According to PBE+D3(BJ), MoSeS in Pc (2 + 2 superlattice) has a mean atomic volume of 18.5 Å^3/atom.

At the PET-MAD-S 1.6 (machine-learned potential) level, LaSiGe in P2/c (2 + 2 superlattice) shows a mean atomic volume of 22.5 Å^3/atom.

At the PBEsol level, HfSnGeSiO₈ in I-4 (superlattice with 1/1 periodicity) shows a mean atomic volume of 10.0 Å^3/atom.

According to PBEsol, LiGaSeS in P2/m (superlattice with 1/1 periodicity) has a mean atomic volume of 17.6 Å^3/atom.